r²SCAN+SOC predicts that the (110) cubic ZnIrScY surface (space group F$\bar{4}$3m, no. 216) (4.7 Å thick film) has a calculated band-gap energy of 0.00 eV. DFT-HSE06 predicts that cubic Cu$_3$PS$_4$ (space group P$\bar{4}$3m, no. 215) has a calculated band-gap energy of 0.88 eV. v2-sregTM predicts that the (11-20) surface of In2Ga2BAs5 (space group R3m) (4.0 Å film) has a calculated band-gap energy of 1.68 eV. HSE12 predicts that the (100) tetragonal BaO$_2$ surface (space group I4/mmm, no. 139) (15.1 Å thick film) has a calculated band-gap energy of 3.50 eV. DFT-r2SCAN gives the (101) surface of Nb3Pd2 (space group I4/mmm) (8.3 Å film) a calculated band-gap energy of 0.00 eV. DFT-HSE06 predicts that the (100) orthorhombic Cu$_9$Ag surface (space group Cmmm, no. 65) (7.3 Å thick film) has a calculated band-gap energy of 0.00 eV. DFT-HSE06 predicts that the (110) surface of Au3Ge2 (space group P-1) (8.9 Å film) has a calculated band-gap energy of 0.00 eV. DFT-HSE06 predicts that the (010) monoclinic Sn$_2$CuPdLa surface (space group P2$_1$/m, no. 11) (8.9 Å thick film) has a calculated band-gap energy of 0.00 eV. SCAN+rVV10 gives the (11-20) surface of BaGaAl (space group P-6m2) (4.4 Å film) (remark: doubtful: the gap is so narrow that the bands may be crossed or inverted) a calculated band-gap energy of 0.02 eV. DFT-r2SCAN gives the (110) tetragonal GaNi$_2$Mg surface (space group P4/mmm, no. 123) (6.2 Å thick film) a calculated band-gap energy of 0.00 eV. DFT-HSE06 predicts that the (001) orthorhombic Sc$_2$Se$_3$ surface (space group Fddd, no. 70) (17.1 Å thick film) has a calculated band-gap energy of 1.68 eV. Experimentally, bulk Sc2Se3 (Fddd) has a band gap of 2.13 eV. DFT-r2SCAN gives the (11-20) surface of TiZnGa (space group P-6m2) (16.7 Å film) a calculated band-gap energy of 0.00 eV. HISS gives the (100) tetragonal Pd$_4$Sr$_2$P$_3$ surface (space group I$\bar{4}$m2, no. 119) (4.2 Å thick film) a calculated band-gap energy of 0.00 eV. DFT-HSE06 gives hexagonal Al$_3$FeLa$_3$Si$_2$ (space group P$\bar{6}$2m, no. 189) a calculated band-gap energy of 0.00 eV. DFT-r2SCAN predicts that the (110) cubic CaSrGe surface (space group F$\bar{4}$3m, no. 216) (7.8 Å thick film) (remark: doubtful: the gap is so narrow that the bands may be crossed or inverted) has a calculated band-gap energy of 0.09 eV. DFT-HSE06 gives the (101) tetragonal MoV$_8$ surface (space group I4/mmm, no. 139) (11.3 Å thick film) a calculated band-gap energy of 0.00 eV. DFT-PBEsol gives tetragonal Ni$_2$Ta$_5$Ti (space group P$\bar{4}$m2, no. 115) a calculated band-gap energy of 0.00 eV. DFT-HSE06 gives a thin film exposing the (101) face of Au$_2$LaCa$_2$ (about 8 Å thick, orientation given in the ordered crystal's axes, with barium in place of the outermost calcium) a calculated band-gap energy of 0.00 eV. DFT-HSE06 gives the (100) tetragonal Nb$_2$ZrN surface (space group P4/nmm, no. 129) (8.2 Å thick film) a calculated band-gap energy of 0.00 eV. HSE06+D3(BJ) gives a 2D slab of monoclinic PtSn$_2$TaSe$_8$ (space group Pm, no. 6) (2 layers thick) a calculated band-gap energy of 0.00 eV. DFT-HSE06 gives the (100) triclinic Cu$_5$Pt$_4$Co surface (space group P$\bar{1}$, no. 2) (8.5 Å thick film) a calculated band-gap energy of 0.00 eV. DFT-HSE06 gives a 2D slab of HfSSe a calculated band-gap energy of 1.64 eV. DFT-r2SCAN predicts that the (100) surface of CdSnZn2Te4 (space group C2/m) (6.8 Å film) has a calculated band-gap energy of 0.00 eV. r²SCAN+SOC gives the (001) surface of NbGe (space group P213) (10.2 Å film) a calculated band-gap energy of 0.00 eV.